{"formula": "gas-phase reaction ZnMe(GeH3) → ZnMe + GeH3", "xc": "ωB97M(2)//PBE0-D3(BJ)", "enthalpy of bond dissociation at 298 K [kJ/mol]": 288.5}
{"formula": "CoHCl···AlH2Cl product complex formed by gas-phase ligand exchange between CoCl2 and AlH3", "case": "spin multiplicity 4", "xc": "ωB97X-D3(BJ)", "S_rel (298 K, 1 bar, separated reactants as zero) [J/(mol K)]": -125.3, "Cl···Al separation in the additional bonding contact between the reactants [angstrom]": 2.28, "Cl-Al Mayer bond order (extra bond between the reactants)": 0.64, "Hirshfeld partial charge summed over the first reactant's atoms [e]": 0.12, "net spin population on the first reactant fragment": 2.90}
{"formula": "gas-phase dissociation IrMeF2⁻ → IrF2⁻ + CH3", "xc": "ωB97M-V//ωB97X-D3(BJ)", "remark": "not checked against measurements", "ΔE_diss(0 K) [eV]": 2.09}
{"formula": "the gas-phase dissociation PH2(OEt)⁺ → PH(OEt) + H⁺", "xc": "ωB97M-V//ωB97X-D3(BJ)", "remark": "not checked against measurements", "ΔE_diss(0 K) [eV]": 8.01}
{"formula": "amorphous InGaZnO4 generated with a cooling rate of 3 K/ps", "case": "O atom (bonded to 2 In, 1 Ga and 1 Zn; 3.23 Å from the defect) at an O vacancy (charge +2; the missing O was bonded to 3 In; nearest metals In at 2.3 Å, In at 2.6 Å, In at 2.7 Å, Ga at 2.8 Å and Ga at 3.1 Å)", "xc": "DFT-r2SCAN", "remark": "such values missed their lab check; a learned potential made the glass", "electric quadrupole coupling constant C_Q of the O-17 nucleus [MHz]": 2.77, "electric field gradient asymmetry parameter": 0.68}
{"formula": "bare monoclinic HfO2(-111)", "case": "intact adsorbed pyridine, coverage 0.76 per nm²", "xc": "r²SCAN on r²SCAN+rVV10 geometries", "ΔVL on adsorption with respect to the adsorbate-free substrate [eV]": -1.10}
{"formula": "isolated neutral Na–Cd diatomic system", "case": "lowest-energy state found, zero impact parameter, as a function of c.m. collision energy", "xc": "scalar-relativistic Hartree-Fock", "remark": "not checked against measurements", "turning-point distance for a collision energy of 1000 eV [angstrom]": 0.506, "turning-point distance for a collision energy of 3000 eV [angstrom]": 0.3357}
{"formula": "an O vacancy near the interface of SiO2 on Si0.5Ge0.5(001) strained to Si", "case": "0.3 Å into the Si0.5Ge0.5 from interface 1, at a site bonded to 2 Si", "xc": "DFT-r2SCAN", "remark": "one site in one model; shallow levels aren't counted", "thermodynamically stable charge state for all Fermi levels in the Si0.5Ge0.5 gap [e]": 0.00}
{"formula": "gas-phase dipolar dissociation e⁻ + SiCl2(C2H4) → SiCl2⁻ + C2H4⁺ + e⁻", "xc": "CCSD(T)//ωB97X-D3(BJ)", "remark": "not checked against measurements", "reaction threshold energy from thermochemistry at 0 K [eV]": 10.23}
{"formula": "the reactant complex of the gas-phase protolysis WF6 + HN(CH3)2 → W(N(CH3)2)F5 + HF", "case": "singlet", "xc": "PW6B95-D3(BJ)//ωB97X-D3(BJ)", "remark": "not checked against measurements", "enthalpy at 298 K with respect to the infinitely separated reactants [kJ/mol]": -63.8}
{"formula": "isolated neutral Rb–Rh diatomic system", "case": "lowest-energy state found, zero impact parameter, as a function of c.m. collision energy", "xc": "scalar-relativistic CCSD(T)", "remark": "not checked against measurements", "turning-point distance for a collision energy of 1 eV [angstrom]": 1.886, "turning-point distance for a collision energy of 3 eV [angstrom]": 1.783, "turning-point distance for a collision energy of 10 eV [angstrom]": 1.598, "turning-point distance for a collision energy of 30 eV [angstrom]": 1.386, "turning-point distance for a collision energy of 100 eV [angstrom]": 1.131, "turning-point distance for a collision energy of 300 eV [angstrom]": 0.905}
{"formula": "bixbyite In2O3", "sg": "Ia-3", "case": "interstitial F next to interstitial H, charge +1, spin 1/2, about C1 symmetry, nucleus: In with 5 O at 2.10 to 2.21 Å and 1 F at 2.14 Å, 4.38 Å from the atom with the most spin", "xc": "DFT-HSE06", "remark": "the defect's images may have set the spin's place; the isotropic part lacks core polarization", "principal ¹¹⁵In hyperfine coupling constant of smallest magnitude [MHz]": -134, "intermediate-magnitude principal value of the ¹¹⁵In hyperfine tensor [MHz]": -148, "principal ¹¹⁵In hyperfine coupling constant of largest magnitude [MHz]": -150}
{"formula": "hydroxylated α-Al2O3(0001), with 5.1 terminal OH and 5.1 bridging OH per nm²", "case": "reaction O-H* + SiMe3(NMe2) → O-SiMe3* + HNMe2 (first ligand exchange), 1.37 nm² cell", "xc": "RPBE//r²SCAN+rVV10", "remark": "r2SCAN+rVV10 missed its lab check on barriers", "Ea from the adsorbed state [eV]": 1.13, "ΔETS with reactants at infinite separation as reference [eV]": 1.11, "Ea,rev (from adsorbed products) [eV]": 1.61}
{"formula": "gas-phase reaction BMe2(NHMe) → BHMe2 + HN=CH2", "xc": "CCSD(T)//PBE0-D3(BJ)", "remark": "not checked against measurements", "one-step enthalpic barrier at 298 K [kJ/mol]": 254.1}
{"formula": "isolated neutral He–Pt diatomic system", "case": "lowest state identified, spin-unrestricted SCF", "xc": "scalar-relativistic LDA", "remark": "unlike r2SCAN's", "net number of unpaired electrons at 1.8 Å": 0.00}
{"formula": "Hf0.5Zr0.5O2 with the monoclinic P21/c structure, Ca acceptors on 3.12% of the cation sublattice, O-site vacancies (1.56%) providing charge compensation", "case": "0 GPa, Zr16Hf15CaO63 quasirandom supercell, single configuration", "xc": "HSE06 on r²SCAN+rVV10 geometries", "remark": "not checked against measurements", "offset of the highest occupied level from that of the polar Pca2_1 phase, aligned at the anions [eV]": 0.02, "anion-aligned conduction band edge, with the polar Pca21 phase's conduction band edge as zero [eV]": 0.23}
{"formula": "amorphous In-Ga-Zn-O (In:Ga:Zn = 3:1:2)", "case": "O atom (bonded to 3 In and 1 Zn; 3.17 Å from the defect) at an O vacancy (charge 0; the missing O was bonded to 3 In; nearest metals In at 1.8 Å, In at 1.8 Å, In at 2.1 Å, Ga at 3.6 Å and Zn at 3.7 Å)", "xc": "DFT-r2SCAN", "remark": "not checked against measurements; a learned potential made the glass; with the core hole its sign may differ", "initial-state O 1s core-level shift (CLS) from the mean O binding energy in the defect-free film [eV]": -0.07, "defect-induced initial-state shift in the O 1s binding energy of the same atom [eV]": 0.01}
{"formula": "amorphous WO3 with 4.1 OH per nm² (a model of tungsten's native oxide)", "case": "reaction RuCp2 → Ru(C5H5)* + C5H5* (RuCp2 = bis(cyclopentadienyl)ruthenium), 1.46 nm² cell, gas at 10 Pa", "xc": "transition-state theory on r²SCAN+rVV10", "remark": "this method missed its lab check on sticking probabilities; an upper limit; from a constrained structure, not a true saddle; one patch of a glass that a learned potential made; with estimated vibrations", "log10 of the attempt frequency for reaction from the adsorbed state in s⁻¹ at 250 °C": 13.1, "log10(k/s⁻¹) from the adsorbed state at 250 °C": -21.9}
{"formula": "*Al(CH3)2Cl decomposition to *Al(CH3)Cl + *CH3 over the Al-terminated (001) facet of θ-phase CuAl2 with acetylacetonate (acac) preadsorbed at 2.2 nm⁻²", "case": "1.83 nm² cell, acac: acetylacetonate", "xc": "r²SCAN+rVV10//rev-vdW-DF2", "remark": "the same calculation in rev-vdW-DF2 missed its lab check on clean surfaces' barriers; the layer has a lower arrangement that the search missed; the surface itself rearranges; it binds differently on the clean surface; the clean surface's cell may differ in width", "transition-state energy relative to that on the clean surface, both referenced to the gas phase [eV]": 0.34}
{"formula": "hexagonal lanthanum oxide", "case": "lanthanum-vacancy-assisted migration of lanthanum-site tin, path: the lowest for long-range travel within one plane, charge -2", "xc": "DFT-HSE06", "remark": "a rival form or path lies close; depends on the cell's size; not checked against measurements", "minimum eigenvalue of ΔPij = Pij(saddle) − ⟨Pij(ground state)⟩, averaged over orientations, P being the elastic dipole tensor (positive for expansion) [eV]": 2.7, "ΔP2 (ΔP1 ≤ ΔP2 ≤ ΔP3), principal values of the saddle-point elastic dipole minus the orientation-averaged ground-state dipole, positive = expansive [eV]": 12.1, "max. principal value of the migration dipole tensor, transition state minus orientational average of the ground state (> 0 for expansion) [eV]": 19.5}
{"formula": "gas-phase dissociative electron attachment e⁻ + InMe2(CH2tBu) → InMe(CH2tBu) + CH3⁻", "xc": "ωB97M-V//ωB97X-D3(BJ)", "remark": "not checked against measurements", "reaction threshold energy from thermochemistry at 0 K [eV]": 2.70}
{"formula": "Al3Sc", "sg": "Pm-3m", "case": "free-standing 3.07 nm thick (111) film, 13 atomic layers, with 3.5 H atoms/nm² adsorbed in an ordered layer on the top face, 300 K, current along [1-21]", "xc": "RPBE on rescaled r²SCAN geometries", "remark": "not checked against measurements", "ballistic conductance per unit width for a Fermi level shift of -0.2 eV [G₀/nm]": 15.1, "ballistic conductance per unit width for a Fermi level shift of -0.1 eV [G₀/nm]": 13.6, "ballistic conductance per unit width for a Fermi level shift of +0.1 eV [G₀/nm]": 14.6, "ballistic conductance per unit width for a Fermi level shift of +0.2 eV [G₀/nm]": 13.8}
{"formula": "dissociation of adsorbed Ta(CH3) into adsorbed Ta and adsorbed CH3 on the Si-terminated TaSi2(10-12) surface", "xc": "optB88-vdW//rev-vdW-DF2", "remark": "the same calculation in rev-vdW-DF2 missed its lab check; an earlier saddle may be higher; no saddle, and the path may rise further; the top lies below the separated reactants or products", "barrier along the proposed path, relative to the adsorbed reactant [eV]": 0.41}
{"formula": "electron-attachment-induced cleavage of vapor-phase OsO3F2 into neutral OsO2F2 and the atomic oxygen anion", "xc": "B2GP-PLYP-D3(BJ)//ωB97X-D3(BJ)", "remark": "not checked against measurements", "reaction threshold energy from thermochemistry at 0 K [eV]": 2.60}
{"formula": "wurtzite ZnO", "sg": "P63mc", "case": "Li on Zn's site next to Mg on Zn's site, charge -1", "xc": "DFT-r2SCAN", "remark": "such values missed their lab check", "O 1s XPS binding energy shift from the pristine host (initial-state approximation, one atom 1.2 Å away from the defect center) [eV]": -1.44, "O 1s XPS binding energy shift from the pristine host (initial-state approximation, one atom 2.1 Å away from the defect center) [eV]": -1.06, "O 1s core-electron binding energy shift ΔCEBE referenced to defect-free bulk (initial-state model, mean of 2 atoms at a distance of 2.6 Å from the defect centre) [eV]": -0.66, "O 1s core-electron binding energy shift ΔCEBE referenced to defect-free bulk (initial-state model, mean of 2 atoms at a distance of 3.1 Å from the defect centre) [eV]": -1.07, "O 1s XPS binding energy shift from the pristine host (initial-state approximation, one atom 3.4 Å away from the defect center) [eV]": -0.59}
{"formula": "non-crystalline Ga-Zn oxide of metal composition Ga:Zn = 1:1", "case": "O vacancy (charge +1; the missing O was bonded to 2 Ga and 1 Zn; nearest metals Ga at 1.7 Å, Ga at 2.9 Å, Zn at 3.0 Å, Ga at 3.0 Å and Ga at 3.7 Å)", "xc": "DFT-HSE06", "remark": "not checked against measurements; a learned potential made the glass", "energy measured from the midpoint of the two neighbouring charge states' energies (never thermodynamically stable if positive) [eV]": 0.81}
{"formula": "the gas-phase dissociative electron attachment e⁻ + RuBr3 → RuBr2 + Br⁻", "xc": "PBE0-D3(BJ)//ωB97X-D3(BJ)", "remark": "not checked against measurements", "reaction threshold energy from thermochemistry at 0 K [eV]": -1.22}
{"formula": "gaseous [LuCl3]2", "xc": "PBE0-D3(BJ)", "electric dipole moment [D]": 0.01, "E_HOMO [eV]": -9.26, "calculated HOMO–LUMO gap [eV]": 6.56, "ZPE [kJ/mol]": 18.0, "entropy at 298 K and standard pressure [J/(mol K)]": 519, "harmonic wavenumber of the strongest infrared band [cm⁻¹]": 360}
{"formula": "aqueous cleavage of the Si-O bond of Si(OH)-O at a corner of the prism Si6O9, on the edge between its two triangles, whose other corners bear H (a cluster model of SiO2) by water", "case": "associative mechanism, in pure water, 3 extra water molecules treated explicitly", "xc": "ωB97M-V/SMD//B3LYP-D4", "remark": "this method missed its lab check; the change with temperature is unreliable", "Δ‡G at 80 °C (greatest increase from the reactants or any preceding local minimum) [kJ/mol]": 106.4, "log10 of the pseudo-first-order Eyring rate constant per bond in s⁻¹ at 80 °C in pure water": -2.9, "Δ‡G at 160 °C (greatest increase from the reactants or any preceding local minimum) [kJ/mol]": 121.2, "log10 of the pseudo-first-order Eyring rate constant per bond in s⁻¹ at 160 °C in pure water": -1.7}
{"formula": "gas-phase reaction AlEt3 + H2O → AlEt2(OH) + C2H6", "xc": "r²SCAN-D4//PBE0-D3(BJ)", "remark": "not checked against measurements; the reactants first form a complex; the barrier from the reactants' complex may be much higher", "enthalpy of activation at 298 K (one step, relative to separated reactants) [kJ/mol]": -34.8}
{"formula": "In2 N1 Sr4", "sg": "No. 141", "case": "r²SCAN geometry", "xc": "DFT-PBEsol", "specific Sharvin conductance, (001) plane [×10¹⁵ S/m²]": 0.0507, "specific Sharvin conductance, (100) plane [×10¹⁵ S/m²]": 0.221, "specific Sharvin conductance, (110) plane [×10¹⁵ S/m²]": 0.231, "specific Sharvin conductance, (101) plane [×10¹⁵ S/m²]": 0.219, "specific Sharvin conductance, (111) plane [×10¹⁵ S/m²]": 0.230}
{"formula": "the gas-phase dissociative electron attachment e⁻ + Ga(Me-amd) → Ga⁻ + Me-amd", "case": "Me-amd: N,N'-dimethylacetamidinato", "xc": "r²SCAN-D4//ωB97X-D3(BJ)", "remark": "not checked against measurements; an atom's spin-orbit lowering may be too small", "reaction threshold energy from thermochemistry at 0 K [eV]": 3.11}